Calculated properties

formula, symmetry, method, result
intermetallic Ba2Ni2Zn, R-3m, r²SCAN+rVV10, volume per atom 28 Å³/atom
thallium beryllium chloride Tl2BeCl4, Pnma, r²SCAN+rVV10, volumetric mass density 5.20 g/cc; E_compound − E_competing phases -13 meV atom⁻¹; cohesive energy 3.44 eV atom⁻¹